DFT results

compound	case	method	remark	result
H-terminated Si(100)-(2×1) with one H per dimer atom	reaction Si-H* + MoCl5 → Si-MoCl4* + HCl (ligand exchange on a hydrogen-ended surface), surface cell area 1.18 nm²	transition-state theory on RPBE//r2SCAN+rVV10	not checked against measurements	log10 of the gas-surface reaction rate in s⁻¹ per free site at a reactant gas pressure of 1 Torr and 100 °C -20.2; log10 of the gas-surface reaction rate in s⁻¹ per free site at a reactant gas pressure of 1 Torr and 200 °C -15.9; log10 of the gas-surface reaction rate in s⁻¹ per free site at a reactant gas pressure of 1 Torr and 300 °C -13.1; log10 of the gas-surface reaction rate in s⁻¹ per free site at a reactant gas pressure of 1 Torr and 400 °C -11.1
a-InGaZnO₄ (cooling rate 3 K/ps)	O atom (bonded to 1 In and 2 Ga; 3.90 Å from the defect) at interstitial H (charge -1; as a hydroxyl; nearest metals Ga at 2.4 Å, In at 2.5 Å, Zn at 2.6 Å, In at 2.6 Å and Ga at 3.5 Å)	HSE06 on r2SCAN geometries	such values missed their lab check; a learned potential made the glass; metals trap two of the electrons, and in HSE06 such forms are almost never as stable as charge +1; includes a lasting rearrangement of the glass	C_Q (e²qQ/h) of ¹⁷O 4.59 MHz
amorphous SiO2	one H2O molecule	r2SCAN+rVV10	not checked against measurements; a learned potential made the glass	solution energy E_sol at the lowest-energy site (gas-phase reference, negative = bound, median over 5 simulation cells) -0.53 eV; ZPE-corrected solution energy at the most stable site (relative to the free gas, negative if bound, median of 5 cells) -0.42 eV
HCOOH* → COOH* + H* on ethylbenzene-precovered Mo(110) (1.7 molecules/nm²)	1.75 nm² cell, PhEt: ethylbenzene	r2SCAN+rVV10//rev-vdW-DF2	the same calculation in rev-vdW-DF2 missed its lab check on clean surfaces' barriers; the barrier may be too high, as the path starts above the reactants' lowest state; the search may have missed a lower arrangement of the layer	barrier height from the adsorbed reactant to the transition state 0.42 eV; reverse activation barrier from the separately adsorbed products 1.01 eV
hydroxylated monoclinic HfO₂(001) (bridging OH density 7.6 nm⁻²)	band of the rock of CH3 bonded to Si (the highest in wavenumber of 3 such; 3 modes per cell) at the reacting site after the step O-H* + SiMe3(NMe2) → O-SiMe3* + HNMe2, 1.1 nm² supercell	r2SCAN+rVV10	not checked against measurements; the product may have lower forms	infrared intensity I_⊥ (per cell, field perpendicular to the surface plane) 9.8 km/mol
O at the asymmetric 22° grain boundary (10 -9 -1 7)/(5 -11 6 7) in hcp Ru	lowest arrangement found, 3.37 solute atoms per nm²	PBEsol	not checked against measurements; a lower structure may exist	E_seg relative to the most stable site in bulk Ru, averaged per solute atom (negative if bound) -2.55 eV
the gas-phase dissociation SnF2Br⁺ → SnF2⁺ + Br	-	ωB97M-V//ωB97X-D3(BJ)	not checked against measurements	fragmentation energy at 0 K 2.75 eV
amorphous HfO2 between TaN(001) electrodes with 4.8 more O per nm²	O atom (bonded to 1 Ta at 1.97 Å and 2 Hf at 2.02 to 2.32 Å; 2.1 Å into the amorphous HfO2 from the electrode's outer plane) in a stack	r2SCAN	one small model of the interface; the stack has a lower, rebuilt form	q_Bader(O) in the ground state -1.27 e; number of electrons gained by the core-ionized atom in bands within ~1 eV of E_F 0.00
amorphous Al2O3 with 7.2 OH per nm²	full inhibitor layer of CF3C2H4SH (bound by CF3C2H4SH + OH* → C3H4SF3* + H2O), 1.11 nm² cell, 2.7 molecules per nm²	optB88-vdW//r2SCAN+rVV10	r2SCAN+rVV10 missed its lab check on layers' densities and losses; one patch of a glass that a learned potential made; the full layer is unfavourable at 200 °C and 100 Pa; the slab has a lower form	average ΔE of reaction per molecule -0.08 eV; re-adsorption reaction energy of the least strongly bound molecule 0.11 eV
otherwise H-covered Ge(110)	band of the bend of GeH bonded to three Ge (2 modes per cell) at the reacting site after the step SiH3* → SiH* + H2(g) (at two bonded surface atoms (Ge-SiH3 and Ge-H)), 1.4 nm² cell	r2SCAN+rVV10	the product may have lower forms	harmonic frequency ω of the band's lowest-frequency mode 555 cm⁻¹; harmonic wave number of the uppermost mode in the band 586 cm⁻¹
clean (111) facet of Cu	reaction [C4H10N]* + Ru(EtCp)2 → EtCp* + [C4H10N]Ru(EtCp) (Ru(EtCp)2 = bis(ethylcyclopentadienyl)ruthenium) at a full inhibitor layer of butylamine (bound by BuNH2 → C4H10N* + ½ H2; 6.1 per nm²), less one molecule per cell,, 1.48 nm² surface unit cell	optB88-vdW//r2SCAN+rVV10	not checked against measurements; a higher saddle may lie on the way; an inhibitor lifts off the surface, over an unknown barrier; from a constrained structure, not a true saddle; includes a rearrangement of the surface; the reference layer relaxed to a lower form; the top may be a constrained point on the way into the layer	apparent activation energy relative to the separated reactants 1.69 eV; ΔE‡ (from the adsorbed state) 2.71 eV
wurtzite AlN	stress-free, uniform polarization reversal through the layered hexagonal structure	r2SCAN	-	spontaneous polarisation along c, taken as half the switched charge 134.7 μC/cm2
c-boron nitride	substitutional chlorine on the nitrogen site, defect charge +2, carrier-phonon scattering not included	r2SCAN + T-matrix and Boltzmann transport	this method missed its lab check on dopants that give free carriers; the defect's scattering is probably a little low	phonon thermal conductivity at 300 K and a defect density of 1 × 10¹⁷ cm⁻³ 813 W/m·K; lattice thermal conductivity (LTC) with 1 × 10^18 defects/cm^3 at T = 300 K 799 W/m·K; 300 K lattice thermal conductivity at a defect density of 1E19 cm-3 703 W/m·K; κ_L at 300 K with 1 × 10²⁰ defects/cm³ 433 W/m·K; lattice thermal conductivity κ_L (300 K, 1e21 defects/cm³) 191 W/m·K
otherwise H-terminated 4H-SiC(0001̄) with bilayer steps	reaction CH3* + H* → CH4(g) (recombinative desorption) at an atom of a step's edge and the lower terrace's nearest (Si-CH3 and C-H), surface cell area 2.62 nm²	rev-vdW-DF2//r2SCAN+rVV10	r2SCAN+rVV10 missed its lab check on barriers; a state with two lone dangling bonds may have a lower, spin-polarized form	forward activation energy 3.09 eV; reverse barrier from the adsorbed products 0.21 eV; maximum uphill energy along the full pathway through desorption, from any state to any later one 3.13 eV
β-Si3N4(0001) with 6.0 NH2 and 6.0 NH per nm²	band of the scissor of NH2 bonded to Si (5 modes per cell) at the reacting site before the step N-H* + Hf(NMe2)4 → N-Hf(NMe2)3* + HNMe2, 1.5 nm² cell	rev-vdW-DF2	not checked against measurements	infrared intensity I_⊥ (per cell, field perpendicular to the surface plane) 140 km/mol
bare (010) surface of NiSi (space group Pnma, b < a and b < c)	surface Ni atom (bonded to 4 Si, and to Cl of the adsorbate; 0.1 Å above the adsorbate-free surface's top heavy atom) beside intact adsorbed Si2Cl6, adsorption density 0.89 nm⁻²	r2SCAN+rVV10	the thin slab distorts; the surface is metastable, as it has a lower form; at best metastable, as a reacted form is lower	shortest Ni–Si bond 2.23 Å; longest Ni–Si bond length 2.36 Å; r(Ni_surf–Cl_ads) 2.56 Å
gas-phase reaction AlMe2(NHiPr) → AlMe2 + NHiPr	-	PBE0-D3(BJ)	not checked against measurements	enthalpy of bond dissociation at 298 K 408.2 kJ mol⁻¹; entropy change of the reaction at 298 K and 1 bar 184 J/(mol K)
hydroxylated rutile SnO₂(110) with 4.7 terminal OH and 4.7 bridging OH per nm²	reaction OH* + CF3COOH → O2CCF3* + H2O (surface group's replacement), surface cell area 1.29 nm²	transition-state theory on ωB97M-V//r2SCAN+rVV10	not checked against measurements; sensitive to the slab's thickness	log10 of the rate constant in s⁻¹ from the adsorbed state at 300 °C 4.0; log10 of the rate constant in s⁻¹ from the adsorbed state at 400 °C 5.2
polycrystalline RuAl (CsCl prototype) BEOL interconnect line with a 2 nm non-conducting liner	2:1 depth:width trench, 295 K, diffuse surface scattering, grain length = wire width	LAK + a Boltzmann-Landauer line model	not checked against measurements; some of the line model's inputs missed their lab checks; the grain boundaries' resistance may not be converged; a grain boundary is taken without spin, though a magnetic state lies lower; another form of a grain boundary would change it	resistance per length, 10 nm wide trench 3800 Ω/μm; resistance per length, 15 nm wide trench 845 Ω/μm; resistance per length, 20 nm wide trench 335 Ω/μm; resistance per length, 50 nm wide trench 27.2 Ω/μm
gaseous TiCl3(OiPr)	name: trichloro(isopropoxo)titanium	ωB97M-V without VV10//ωB97X-D3(BJ)	-	dipole moment 4.08 D